r2SCAN+rVV10 gives a free-standing (111) film of 10 cation layers cut from polar orthorhombic (Pca21) Hf0.5Zr0.5O2 (polar axis c, Hf and Zr in alternate planes, bare) (remark: not checked against measurements) a distance between cation planes 7 and 8, counting from the positively polarised side of 2.965 angstrom, a distance between cation planes 8 and 9, counting from the positively polarised side of 2.961 angstrom and a distance between cation planes 9 and 10, counting from the positively polarised side of 2.951 angstrom.